DFT results

Task: estimate the LDA result for Pb3Hg2S4Te (space group #160) (at 6 GPa).
Answer: electronic density of states near the Fermi level (within about 0.2 eV) 0.123 states/eV per atom

Task: estimate the HSE06 result for Ti3MoSi4 (space group #47) (-1.5% biaxial strain in the (001) plane).
Answer: electronic density of states near the Fermi level (within about 0.2 eV) 0.359 states/eV per atom